Computed values

When the diamond cubic Si (110) surface (3.8 Å film, hydrogen-capped) is calculated with HSE06@PBE, the E<sub>vac</sub> − E<sub>CBM</sub> is 2.65 eV. We ran DFT-r2SCAN on the tetragonal VLaO<sub>4</sub> (100) surface (11.3 Å film) and found that its E<sub>vac</sub> − E<sub>CBM</sub> is 4.11 eV. We ran DFT-PBEsol on the RhLiRb<sub>2</sub>Cl<sub>6</sub> (10-10) surface (P-3m1, #164) (11.9 Å film) and found that its E<sub>vac</sub> − E<sub>CBM</sub> is 3.52 eV. We ran DFT-PBEsol on the TiHfO<sub>4</sub> (100) surface (C2, #5) (7.3 Å film) and found that its E<sub>vac</sub> − E<sub>CBM</sub> is 4.51 eV. We ran DFT-PBE on the t-ZrO<sub>2</sub> (100) surface (12.7 Å film) and found that its E<sub>vac</sub> − E<sub>CBM</sub> is 2.23 eV. Experiment gives ZrO2 (phase not stated) an electron affinity of 2.5 eV. When the alpha-quartz GeO<sub>2</sub> (0001) surface (9.5 Å film) is calculated with DFT-PBEsol, the E<sub>vac</sub> − E<sub>CBM</sub> is 4.72 eV. When the B-Ta<sub>2</sub>O<sub>5</sub> (001) surface (5.4 Å film) is calculated with DFT-PBEsol, the E<sub>vac</sub> − E<sub>CBM</sub> is 4.89 eV. When Ta2O5 (phase not stated) is measured, the electron affinity is 3.3 eV. When the InSb-I (110) surface (11.7 Å film) is calculated with revPBE, the E<sub>vac</sub> − E<sub>CBM</sub> is 3.81 eV. Experiment gives it an electron affinity of 4.59 eV (single crystal, (110) face, photoelectric threshold minus gap). We ran HSE06@PBE on a sheet of Sn<sub>2</sub>SSe (Pmc2<sub>1</sub>, #26) (3 layers) (remark: doubtful) and found that its E<sub>vac</sub> − E<sub>CBM</sub> is 3.50 eV. When a sheet of InGaSeTe (Cm) (1 layer) is calculated with PBE+D3(BJ), the E<sub>vac</sub> − E<sub>CBM</sub> is 4.14 eV. When the Cd<sub>3</sub>S<sub>2</sub>Te (11-20) surface (P-3m1, #164) (4.0 Å film) is calculated with DFT-PBE, the E<sub>vac</sub> − E<sub>CBM</sub> is 3.73 eV. When the MgO (110) surface (F-43m, #216) (9.6 Å film) is calculated with HSE06@PBE, the E<sub>vac</sub> − E<sub>CBM</sub> is 2.28 eV. Experimentally, MgO (Fm-3m) has an electron affinity of 1 eV. We ran r2SCAN+rVV10 on a sheet of 4H-SnS<sub>2</sub> (5 layers) (remark: doubtful) and found that its E<sub>vac</sub> − E<sub>CBM</sub> is 5.40 eV. Experimentally, SnS2 (P-3m1) has an electron affinity of 4.16 eV (single crystal, 300 K, slight surface contamination, possible band bending, XPS and IPES). When a sheet of PtS2 (P-3m1) (1 layer) is calculated with PBE+D3(BJ), the E<sub>vac</sub> − E<sub>CBM</sub> is 4.52 eV. When the (11-20) surface of Zn2SeTe (R3m) (8.4 Å film) is calculated with DFT-PBE, the E<sub>vac</sub> − E<sub>CBM</sub> is 3.78 eV. We ran DFT-PBE on the (010) surface of BaSnO2 (P21/c) (16.4 Å film) and found that its E<sub>vac</sub> − E<sub>CBM</sub> is 1.09 eV. When a sheet of GeBiInTe<sub>4</sub> (under +1% of biaxial strain in its plane) is calculated with DFT-PBE (remark: doubtful), the E<sub>vac</sub> − E<sub>CBM</sub> is 4.52 eV. We ran PBE+D3(BJ) on a sheet of BiSbSeTe<sub>2</sub> (C2/m, #12) (2 layers) and found that its E<sub>vac</sub> − E<sub>CBM</sub> is 4.47 eV. When a sheet of PtZrS<sub>2</sub>Se<sub>2</sub> (Pm, #6) (1 layer) is calculated with rev-vdW-DF2 (remark: doubtful), the E<sub>vac</sub> − E<sub>CBM</sub> is 5.42 eV. When the (11-20) surface of Al5P3As2 (R3m) (7.9 Å film) is calculated with HSEsol, the E<sub>vac</sub> − E<sub>CBM</sub> is 4.20 eV. We ran PBEsol+D3(BJ) on the (11-20) surface of InGaAsSb (R3m) (6.6 Å film) and found that its E<sub>vac</sub> − E<sub>CBM</sub> is 4.50 eV. When a sheet of HfSSe is calculated with DFT-HSE06 (remark: doubtful), the E<sub>vac</sub> − E<sub>CBM</sub> is 4.75 eV. We ran DFT (LDA) on the InScN<sub>2</sub> (110) surface (P4/mmm, #123) (9.2 Å film) and found that its E<sub>vac</sub> − E<sub>CBM</sub> is 3.82 eV. When the α-GeTe (11-20) surface (R3m, #160) (4.2 Å film) is calculated with DFT-PBEsol, the E<sub>vac</sub> − E<sub>CBM</sub> is 4.08 eV. In the lab, GeTe (R3m) shows an electron affinity of 4.2 eV (2e+20 carriers per cm³, from Al-Al2O3-GeTe junction, tunnelling).